1. C2Hf3N (I4/mmm, tetragonal): PET-OMAD-S (machine-learned potential) average volume per atom 11.9 A^3/atom
2. AlAuPt2 (P4/mmm, tetragonal), lattice parameters set to Pt2CuAl values: DFT (PBEsol) lowest zone-center optical phonon frequency (negative if imaginary) 103.7 cm-1
3. InMg3N (Pm-3m, cubic): PET-OMAD-S (machine-learned potential) (remark: without LO-TO splitting) highest optical phonon frequency at Γ 418 cm-1
4. PtZn2 (P-3m1, trigonal): HSE06 hybrid DFT average volume per atom 15.0 A^3/atom